{"formula": "ZrSn2S4Se2", "sg": "No. 156", "xc": "r2SCAN+D3(BJ)", "remark": "without LO-TO splitting", "top optical phonon [cm-1]": 349}